Simulation summary

tetragonal AuTaHf<sub>2</sub> (P4/mmm), Ta<sub>Hf</sub><sup>×</sup> defect, simulation box of 32 atoms; r²SCAN; average displacement of first-nearest-neighbor atoms away from the defect site: -0.037 Å; greatest distance moved by any host atom: 0.074 Å
orthorhombic Nb<sub>5</sub>Ta<sub>3</sub>P<sub>8</sub> (Amm2); r²SCAN; cell parameter a: 3.334 Å; unit cell dimension b: 6.664 Å; lattice parameter c: 22.88 Å
Sc<sub>5</sub>SbSe<sub>5</sub>, slab cut parallel to the (100) plane, around 12 Å in thickness, indices relative to the ordered structure's axes, outermost Sc exchanged for In; r²SCAN; near-Fermi-level density of states (DOS, window half-width ≈ 0.2 eV): 0.159 states/eV per atom
orthorhombic Cd<sub>2</sub>OSe (Pnma), (100) surface, film thickness 9.0 Å; SevenNet-l3i5 (machine-learned potential); surface energy per unit area: 0.3 J m⁻²
cubic AgPd<sub>2</sub>Sb (Fm-3m), (110) surface, film thickness 11.4 Å; LDA; work function φ: 5.0 eV
Heusler InAu<sub>2</sub>Gd; MS-PBEl; calculated band gap: 0.0 eV
rhombohedral In<sub>2</sub>TeSe (R-3m); r²SCAN+D3(BJ); near-Fermi-level density of states (DOS, window half-width ≈ 0.4 eV): 0.462 states/eV per atom
Cu2SiTe3 (Cc), (010) surface, 18.7 Å film; HISS; ionization potential (IP): 5.6 eV
orthorhombic Ga<sub>2</sub>BN<sub>3</sub> (Imm2), Va<sub>N</sub><sup>×</sup> defect (next to 1 B), simulation box of 30 atoms; PBEsol (remark: doubtful: two programs disagree under PBEsol); total magnetization of the cell: 0.999 Bohr magnetons
c-BN, Cr<sub>B</sub> defect, 1-in-27 replacement; LDA+U; total magnetization of the cell: 3 Bohr magnetons; maximum site-projected spin moment: 2.696 Bohr magnetons
orthorhombic Nb<sub>2</sub>TiSi<sub>6</sub> (C222); PBEsol; mean atomic volume: 14 Å3/atom
L10 IrV, Al<sub>V</sub> defect, 1-in-16 replacement; PET-OMAD-S (machine-learned potential); substitutional energy: -0.6 eV
CdCN2 (R-3m), (11-20) surface, 5.3 Å film; sX-LDA; EA: 2.8 eV
tetragonal Si<sub>2</sub>C (I-4m2), (100) surface, film thickness 8.1 Å; Tersoff (force field); surface energy per unit area: 1.6 J m⁻²
rhombohedral In<sub>5</sub>N<sub>2</sub>PAs<sub>2</sub> (R3m); r²SCAN; near-Fermi-level density of states (DOS, window half-width ≈ 0.2 eV): 0.077 states/eV per atom
tetragonal In<sub>2</sub>Ba<sub>3</sub>O<sub>5</sub>Cl<sub>2</sub> (I4/mmm), Va<sub>Cl</sub><sup>×</sup> defect, simulation box of 24 atoms; PBEsol0 (remark: doubtful); total magnetization of the cell: 0.500 Bohr magnetons; maximum site-projected spin moment: 0.035 Bohr magnetons